tetragonal In4AuCu (I422) by PET-MAD-S 1.6 (machine-learned potential) -> average volume per atom 21 Å3/atom
tetragonal Cu3MoAs2 (P-4m2) by PET-OMat-S (machine-learned potential) -> average volume per atom 15 Å3/atom
orthorhombic Ag2HgGeS2Se2 (Fmm2) by PBEsol -> average volume per atom 24 Å3/atom
monoclinic Au2SiS3 (Cc) by HSE06 -> average volume per atom 24 Å3/atom
rhombohedral KNaPb2Br6 (R3) by r²SCAN+rVV10 -> average volume per atom 35 Å3/atom
Hf5TiS6 (P-62m) by PET-OMAD-S (machine-learned potential) -> average volume per atom 16 Å3/atom
MoNi2P2 (P-3m1) by r2SCAN -> average volume per atom 13 Å3/atom
hexagonal CaMg6Sc (P-6m2) by r2SCAN -> average volume per atom 25 Å3/atom
orthorhombic HfTiGa2Sb2 (Imma) by OFR2 -> average volume per atom 20 Å3/atom
monoclinic MgCd2HgTe4 (Pm) by PBEsol -> average volume per atom 34 Å3/atom
orthorhombic Zr5Al (Cmmm) by HSE06 -> average volume per atom 22 Å3/atom
cubic K2BiIO6 (Fm-3m) by PBEsol -> average volume per atom 15 Å3/atom
cubic MgY3N (Pm-3m), +1.5% (001) biaxial strain by optB86b-vdW -> average volume per atom 23 Å3/atom
hexagonal Au3Sn2In (P-6m2) by PET-OMat-S (machine-learned potential) -> average volume per atom 24 Å3/atom
In4P2AsSb (R3m) by PBEsol -> average volume per atom 28 Å3/atom
tetragonal HgCu4 (I4/m), +1% uniaxial strain parallel to [110] by PBEsol -> average volume per atom 13 Å3/atom